DFT results

the aqueous cleavage of the Ge-N bond of Ge(OH)3-NHGeH3 (a cluster model of germanium oxynitride) by H2O2 (keeping its O-O bond), 3 further explicit waters, etchant at 1 mol/L, associative path; ωB97M-V/SMD//B3LYP-D4 (remark: this method missed its lab check; the change with temperature is unreliable); maximum Gibbs energy rise from the reactants or any minimum to a later transition state at 80 °C 62.9 kJ/mol; log10 of the Eyring rate constant per bond (s⁻¹) at 80 °C and 1 M etchant 3.6
splitting of the Si–O linkage of Si(NH<sub>2</sub>)<sub>3</sub>-OSiH<sub>3</sub> (a molecular model of silicon oxynitride) by H<sub>3</sub>PO<sub>4</sub> acting with the H<sub>3</sub>O⁺ cation in aqueous media, 3 further explicit waters, etchant at 1 mol/L, its parts already together, associative path; ωB97M-V/SMD//B3LYP-D4 (remark: this method missed its lab check; the change with temperature is unreliable; probably overstates the barrier, as another protonated group would leave first); maximum Gibbs energy rise from the reactants or any minimum to a later transition state at 80 °C 77.5 kJ/mol; log10 of the per-bond transition state theory rate in s⁻¹ at 80 °C with 1 M preformed etchant complex 1.4; maximum Gibbs energy rise from the reactants or any minimum to a later transition state at 160 °C 78.8 kJ/mol; log10 of the per-bond transition state theory rate in s⁻¹ at 160 °C with 1 M preformed etchant complex 3.5